{"compound": "2H-MoSe₂", "system": "Ru interstitial defect (Ruᵢ), atoms exchanged with reservoirs of the pure elements", "method": "r²SCAN+rVV10 with HSE06 band edges", "remark": "a lower state may be missing; not checked against measurements", "formation energy with Fermi level in mid gap [eV]": 3.37, "most stable charge with Fermi level in mid gap [e]": 0.00}
{"compound": "uncovered (111) face of iridium", "system": "surface Ir atom (bonded to 9 Ir, and to Al of the adsorbate; level with the adsorbate-free surface's top heavy atom) beside intact adsorbed AlMe2Cl, at a coverage of 0.98/nm²", "method": "r²SCAN ΔSCF on r²SCAN+rVV10 geometries", "remark": "its lab check passed, but had no case like this; partly dissociated, with a bond stretched by over 18%", "core-level Ir 4f7/2 binding energy (from the Fermi level, calibrated to one measured line) [eV]": 60.29, "core-level Ir 4f7/2 binding-energy shift (relative to the substrate's own line) [eV]": -0.52, "initial-state part of the Ir 4f7/2 shift (relative to the substrate's own line) [eV]": -0.61, "final-state (screening) part of the Ir 4f7/2 shift (relative to the substrate's own line) [eV]": 0.09}
{"compound": "gas-phase ion-pair formation e⁻ + BMe2 → BMe⁺ + CH3⁻ + e⁻", "method": "PBE0-D3(BJ)//ωB97X-D3(BJ)", "remark": "not checked against measurements", "thermochemical threshold energy at 0 K [eV]": 12.05}
{"compound": "(0001) plane of graphite", "system": "one impact of a neutral 56 eV Ar atom, incident along the normal, aimed at a point 0.1 Å from the highest C atom, on a line that passes 0.10 Å from C at the top and 1.36 Å from C at the top, slab at 0 K, depths below the host's highest atom, negative above it", "method": "r²SCAN molecular dynamics", "remark": "the total energy wasn't well conserved; one trajectory, not a mean", "gain in potential energy (at 31.7 fs) [eV]": 34.49, "gain in potential energy (at 70 fs) [eV]": 39.28, "gain in potential energy (at 90.1 fs) [eV]": 34.95, "gain in potential energy (at 104.1 fs) [eV]": 33.79, "gain in potential energy (at 117.2 fs) [eV]": 29.28, "gain in potential energy (at 130.4 fs) [eV]": 28.58}
{"compound": "gas-phase dissociation Zr(allyl)Cl3 → ZrCl3 + allyl", "method": "r²SCAN-D4//ωB97X-D3(BJ)", "remark": "not checked against measurements", "bond dissociation energy at 0 K [eV]": 2.57}
{"compound": "CH₃C(CH₂)CH₂/RuSi(110) (CsCl-type, Ru/Si-terminated)", "method": "RPBE//rev-vdW-DF2", "remark": "the same calculation in rev-vdW-DF2 missed its lab check", "formation energy (against CH4(g) and H2(g)) [eV]": 4.32}
{"compound": "zinc-blende CdS", "system": "substitutional Mg impurity at the Cd site (Mg_Cd)", "method": "HSE06", "only stable charge [e]": 0.00}
{"compound": "amorphous oxide with a metal composition of In:Ga:Zn = 1:2:1", "system": "O atom (bonded to 1 In and 2 Ga; 3.86 Å from the defect) at interstitial H (charge +1; as a hydroxyl; nearest metals In at 2.7 Å, Ga at 2.9 Å, In at 2.9 Å, Ga at 3.2 Å and Ga at 3.3 Å)", "method": "HSE06 on r²SCAN geometries", "remark": "such values missed their lab check; a learned potential made the glass; includes a lasting rearrangement of the glass", "quadrupole coupling C_Q of ¹⁷O [MHz]": 5.14}
{"compound": "a-HfO₂ with an OH site density of 6.7 sites/nm²", "system": "reaction OH* + toluidine → C7H8N* + H2O (toluidine = p-toluidine), 1.19 nm² supercell, gas pressure 10 Pa", "method": "transition-state theory on HSE06-D3(BJ)//r²SCAN+rVV10", "remark": "r2SCAN+rVV10 missed its lab check on sticking probabilities; one patch of a glass that a learned potential made; with estimated vibrations", "Arrhenius activation energy of the reaction from the adsorbed state (250 °C) [eV]": 1.02, "log10 of the rate constant of the reaction from the adsorbed state in s⁻¹ (250 °C)": 3.0, "log10 of the reverse rate constant in s⁻¹ (250 °C)": 13.0, "log10 of the reaction probability per collision (250 °C)": -5.2}
{"compound": "B20 CoSi(001) / 7 atomic planes of Ta-terminated rock-salt TaN(111) / B20 CoSi(001) junction", "system": "stack listed bottom to top, 5:12:5 surface unit cells, maximum strain 2.7%, twist between close-packed rows of successive crystals 7° then 7°", "method": "r2SCAN", "remark": "an idealized interface", "interlayer spacing (between the lower CoSi and the TaN) [Å]": 2.36, "shortest Si-N distance (between the lower CoSi and the TaN) [Å]": 3.38, "shortest Si-Ta distance (between the lower CoSi and the TaN) [Å]": 2.42, "shortest Co-N distance (between the lower CoSi and the TaN) [Å]": 3.31, "shortest Co-Ta distance (between the lower CoSi and the TaN) [Å]": 2.37}
{"compound": "amorphous InGaZnO4 of low density (5.53 g/cm³)", "system": "Ga atom (bonded to 4 O; 3.93 Å from the defect) at an O vacancy holding one H (charge -1; as H on metal; the missing O was bonded to 1 In, 1 Ga and 1 Zn; nearest metals Ga at 1.8 Å, Zn at 1.9 Å, In at 2.6 Å, Ga at 2.8 Å and Ga at 3.4 Å)", "method": "LAK on r²SCAN geometries", "remark": "such values missed their lab check; a learned potential made the glass; metals trap two of the electrons, and in HSE06 such forms are almost never as stable as charge +1", "quadrupole coupling C_Q of ⁷¹Ga [MHz]": 17.7}
{"compound": "amorphous In-Ga oxide (In:Ga = 3:1)", "system": "In atom (bonded to 5 O; to 6 O without the defect; 3.18 Å from the defect) at interstitial H (charge +1; as a hydroxyl; nearest metals Ga at 2.5 Å, In at 2.7 Å, Ga at 2.9 Å, Ga at 3.2 Å and In at 3.2 Å)", "method": "r2SCAN", "remark": "such values missed their lab check, which had only other elements; a learned potential made the glass", "quadrupole coupling C_Q of ¹¹⁵In [MHz]": -198, "field-gradient asymmetry η": 0.55}